First-principles data

[r2SCAN] Ti3RuCN3 [Pmm2]: heat of formation = -1.2 eV/atom
[r2SCAN] Tl2TaSI5 [I4mm]: heat of formation = -0.8 eV/atom
[WC] KTl2TaSe4 [I-42m]: heat of formation = -0.7 eV/atom
[HSE06] cubic Cs₂TlGaCl₆ [Fm-3m, cubic] (remark: doubtful: it includes the strain energy of another functional's geometry): heat of formation = -1.6 eV/atom
[LDA] orthorhombic ZrIr₂In [Pmmm, orthorhombic]: heat of formation = -0.6 eV/atom
[HSE06] tetragonal CsRbS [P4₂/mmc, tetragonal]: heat of formation = -1.1 eV/atom
[r2SCAN] trigonal Y₃InAg₂ [P-3m1, trigonal] (remark: doubtful: it includes the strain energy of another functional's geometry): heat of formation = -0.4 eV/atom
[PET-OMat-S (machine-learned potential)] tetragonal YAgGa₂Al [I-4m2, tetragonal]: heat of formation = -0.4 eV/atom
[r2SCAN] tetragonal SrPdGa₃ [I4mm, tetragonal]: heat of formation = -0.6 eV/atom
[PBEsol] rhombohedral ScAgSe₂ [R3m, rhombohedral]: heat of formation = -1.1 eV/atom
[SevenNet-l3i5 (machine-learned potential)] post-perovskite CaPtO₃: heat of formation = -1.6 eV/atom
[r2SCAN+D3(BJ)-ATM] CdAgCu [I4mm]: heat of formation = 0.0 eV/atom
[PBEsol] Ba2RhTaO6 [Fm-3m]: heat of formation = -2.6 eV/atom
[LDA] rhombohedral CsBrF₆ [R-3m, rhombohedral]: heat of formation = -2.0 eV/atom
[LDA] tetragonal Al₂Se₂Te [I4₁md, tetragonal] (remark: doubtful: it includes the strain energy of another functional's geometry): heat of formation = -0.7 eV/atom
[LDA+SOC] AlGaTe5 [I-4]: heat of formation = -0.2 eV/atom
[MS-B86bl] GaB4P4Sb [I-4]: heat of formation = -0.2 eV/atom
[MACE-MPA-0 (machine-learned potential)] tetragonal EuIn₂O₄I [P4/mmm, tetragonal]: heat of formation = -1.7 eV/atom
[PBEsol] tetragonal Sc₄Au₄Cu₃Ag [I4mm, tetragonal]: heat of formation = -0.6 eV/atom
[r2SCAN] Sc4As3N [Pm-3m]: heat of formation = -1.4 eV/atom
[optB88-vdW] Fr2ZnF5 [P4/mmm] (remark: doubtful: it includes the strain energy of another functional's geometry): heat of formation = -2.4 eV/atom
[LAK] orthorhombic YSc₄InN₆ [Pmmm, orthorhombic] (remark: doubtful: it includes the strain energy of another functional's geometry): heat of formation = -1.7 eV/atom
[MACE-MPA-0 (machine-learned potential)] rhombohedral CsSbS₂ [R3m, rhombohedral]: heat of formation = -0.6 eV/atom
[PET-OMat-S (machine-learned potential)] tetragonal Sc₄NiCu₃ [P4/mmm, tetragonal]: heat of formation = -0.3 eV/atom
[LDA] Rb2LaBiTe2S2 [P2/m]: heat of formation = -1.2 eV/atom
[HSE06] rhombohedral ordered MgS₀.₅Te₀.₅ [R3m, rhombohedral]: heat of formation = -1.2 eV/atom
[LDA] rhombohedral ordered In₀.₆Al₀.₄P₀.₄Sb₀.₆ [R3m, rhombohedral]: heat of formation = -0.1 eV/atom
[r2SCAN] monoclinic ordered Na₀.₇₅Li₁.₂₅S [Pm, monoclinic]: heat of formation = -1.4 eV/atom
[MS2] monoclinic ordered Sr₀.₇₅Ca₀.₂₅O₂ [P2, monoclinic] (remark: doubtful: it includes the strain energy of another functional's geometry): heat of formation = -2.1 eV/atom
[r2SCAN+D3(BJ)] orthorhombic Sr₂Cu [Pnnm, orthorhombic] (remark: doubtful: it includes the strain energy of another functional's geometry): heat of formation = 0.1 eV/atom
[N12] trigonal PtPdNi₂Si₂ [P3m1, trigonal] (remark: doubtful: it relaxed to a cell whose proportions differ from the given one's by over 8%): heat of formation = -0.6 eV/atom
[PBEsol] cubic Sr₃MgO [Pm-3m, cubic]: heat of formation = -1.1 eV/atom